{"formula": "CoFe2Ni5", "sg": "No. 65", "xc": "PBEsol+DMFT", "highest long-lived on-site d-electron moment in the paramagnetic (PM) phase [Bohr magnetons]": 2.351, "max. instantaneous d moment [Bohr magnetons]": 2.643}
{"formula": "Ti2FePd9", "sg": "No. 123", "case": "+4.5% shear strain between [001] and [100]", "xc": "PBEsol+DMFT", "highest long-lived on-site d-electron moment in the paramagnetic (PM) phase [Bohr magnetons]": 3.044, "max. instantaneous d moment [Bohr magnetons]": 3.143}
{"formula": "Co2AgCu2", "sg": "No. 107", "xc": "PBEsol+DMFT", "highest long-lived on-site d-electron moment in the paramagnetic (PM) phase [Bohr magnetons]": 1.015, "max. instantaneous d moment [Bohr magnetons]": 1.663, "quasiparticle mass renormalisation": 2.771}
{"formula": "1T-NbS2", "sg": "P-3m1", "xc": "PBEsol+DMFT", "highest long-lived on-site d-electron moment in the paramagnetic (PM) phase [Bohr magnetons]": 0.157, "max. instantaneous d moment [Bohr magnetons]": 1.674, "quasiparticle mass renormalisation": 1.113}
{"formula": "TiSeHBr", "sg": "No. 160", "xc": "PBEsol+DMFT", "highest long-lived on-site d-electron moment in the paramagnetic (PM) phase [Bohr magnetons]": 0.019, "max. instantaneous d moment [Bohr magnetons]": 1.517}
{"formula": "TiCo2Ge", "sg": "No. 221", "xc": "PBEsol+DMFT", "highest long-lived on-site d-electron moment in the paramagnetic (PM) phase [Bohr magnetons]": 0.412, "max. instantaneous d moment [Bohr magnetons]": 1.598, "quasiparticle mass renormalisation": 1.639}
{"formula": "Y3Ni2Ag3", "sg": "No. 189", "xc": "PBEsol+DMFT", "highest long-lived on-site d-electron moment in the paramagnetic (PM) phase [Bohr magnetons]": 0.031, "max. instantaneous d moment [Bohr magnetons]": 0.982, "quasiparticle mass renormalisation": 1.055}
{"formula": "Pt6Mn5Fe", "sg": "No. 12", "xc": "PBEsol+DMFT", "highest long-lived on-site d-electron moment in the paramagnetic (PM) phase [Bohr magnetons]": 3.707, "max. instantaneous d moment [Bohr magnetons]": 3.845}
{"formula": "Ru2Co4Cu", "sg": "R3m", "xc": "PBEsol+DMFT", "highest long-lived on-site d-electron moment in the paramagnetic (PM) phase [Bohr magnetons]": 0.869, "max. instantaneous d moment [Bohr magnetons]": 1.650, "quasiparticle mass renormalisation": 1.952}
{"formula": "Ti5VSn2O2", "sg": "No. 38", "xc": "PBEsol+DMFT", "highest long-lived on-site d-electron moment in the paramagnetic (PM) phase [Bohr magnetons]": 0.500, "max. instantaneous d moment [Bohr magnetons]": 1.977, "quasiparticle mass renormalisation": 1.349}
{"formula": "FeCo3", "sg": "No. 59", "case": "at 7.5 GPa", "xc": "PBEsol+DMFT", "highest long-lived on-site d-electron moment in the paramagnetic (PM) phase [Bohr magnetons]": 1.288, "max. instantaneous d moment [Bohr magnetons]": 2.145, "quasiparticle mass renormalisation": 1.999}
{"formula": "Ni4Cd3Al", "sg": "No. 139", "case": "on the lattice of Pd4Cd3Al", "xc": "PBEsol+DMFT", "highest long-lived on-site d-electron moment in the paramagnetic (PM) phase [Bohr magnetons]": 0.108, "max. instantaneous d moment [Bohr magnetons]": 0.949, "quasiparticle mass renormalisation": 1.562}
{"formula": "MoIr3Co2", "sg": "No. 187", "xc": "PBEsol+DMFT", "highest long-lived on-site d-electron moment in the paramagnetic (PM) phase [Bohr magnetons]": 0.877, "max. instantaneous d moment [Bohr magnetons]": 1.747, "quasiparticle mass renormalisation": 2.044}
{"formula": "NaLi2MoO4", "sg": "No. 121", "case": "on the lattice of NaLi2CrO4", "xc": "PBEsol+DMFT", "highest long-lived on-site d-electron moment in the paramagnetic (PM) phase [Bohr magnetons]": 0.846, "max. instantaneous d moment [Bohr magnetons]": 1.637}
{"formula": "YNiSi", "sg": "No. 109", "xc": "PBEsol+DMFT", "highest long-lived on-site d-electron moment in the paramagnetic (PM) phase [Bohr magnetons]": 0.046, "max. instantaneous d moment [Bohr magnetons]": 0.994, "quasiparticle mass renormalisation": 1.101}
{"formula": "AgAlTiTe4", "sg": "I-4", "case": "on the lattice of AgAlSnTe4", "xc": "PBEsol+DMFT", "highest long-lived on-site d-electron moment in the paramagnetic (PM) phase [Bohr magnetons]": 0.000, "max. instantaneous d moment [Bohr magnetons]": 1.541}
{"formula": "MoTiSiC3", "sg": "P3m1", "xc": "PBEsol+DMFT", "highest long-lived on-site d-electron moment in the paramagnetic (PM) phase [Bohr magnetons]": 0.194, "max. instantaneous d moment [Bohr magnetons]": 1.732, "quasiparticle mass renormalisation": 1.127}
{"formula": "VS2H", "sg": "No. 160", "xc": "PBEsol+DMFT", "highest long-lived on-site d-electron moment in the paramagnetic (PM) phase [Bohr magnetons]": 0.076, "max. instantaneous d moment [Bohr magnetons]": 1.726}
{"formula": "RbCrS2O8", "sg": "P-3", "xc": "PBEsol+DMFT", "highest long-lived on-site d-electron moment in the paramagnetic (PM) phase [Bohr magnetons]": 2.939, "max. instantaneous d moment [Bohr magnetons]": 3.074}
{"formula": "NbS", "sg": "No. 109", "xc": "PBEsol+DMFT", "highest long-lived on-site d-electron moment in the paramagnetic (PM) phase [Bohr magnetons]": 0.083, "max. instantaneous d moment [Bohr magnetons]": 1.708, "quasiparticle mass renormalisation": 1.108}
{"formula": "MgV2S4", "sg": "Imm2", "case": "at 4 GPa", "xc": "PBEsol+DMFT", "highest long-lived on-site d-electron moment in the paramagnetic (PM) phase [Bohr magnetons]": 0.000, "max. instantaneous d moment [Bohr magnetons]": 1.814}
{"formula": "Cr5Fe", "sg": "No. 65", "xc": "PBEsol+DMFT", "highest long-lived on-site d-electron moment in the paramagnetic (PM) phase [Bohr magnetons]": 1.542, "max. instantaneous d moment [Bohr magnetons]": 2.220}
{"formula": "AgNi2InSb", "sg": "P3m1", "xc": "PBEsol+DMFT", "highest long-lived on-site d-electron moment in the paramagnetic (PM) phase [Bohr magnetons]": 0.050, "max. instantaneous d moment [Bohr magnetons]": 0.951, "quasiparticle mass renormalisation": 1.233}
{"formula": "IrCo2PdGa4", "sg": "No. 166", "xc": "PBEsol+DMFT", "highest long-lived on-site d-electron moment in the paramagnetic (PM) phase [Bohr magnetons]": 0.556, "max. instantaneous d moment [Bohr magnetons]": 1.454, "quasiparticle mass renormalisation": 1.818}